Formula	Space group	Case	Method	Remark	Result
MgHg₂Te₃	P3m1, trigonal	phosphorus incorporated on the tellurium sublattice (site 3 of 6), 1 out of 18	PBEsol	-	substitution energy E_sub 1.13 eV
TaIrZn₂	F4̄3m, cubic	-	PET-MAD-S 1.6+D3(BJ) (machine-learned potential)	without LO-TO splitting	highest phonon wavenumber at q = 0 (without LO–TO splitting) 197 cm⁻¹